DFT results

| Compound | Symmetry | System | Functional | Result |
|---|---|---|---|---|
| TiV3O8 | C2/m | - | GGA-PBEsol | mean interatomic distance between vanadium and its 6 nearest neighbouring atoms 1.911 Å |
| zinc monoxide | - | N on the O site (N_O), sublattice concentration 1/18 | PBEsol+D3 | total spin magnetic moment of the cell 0.999 μ_B; largest atomic spin magnetic moment 0.389 μ_B |